Calculated properties

formula & symmetry & theory & result \\
\hline
V2SSe2Te & P3m1 & r2SCAN+D3(BJ) & softest optical mode frequency at q = 0 (negative if unstable) 23.31 cm⁻¹ \\
Rb3AlGa2O6 & C2/m & DFT-r2SCAN & electron effective mass 0.33 m_e \\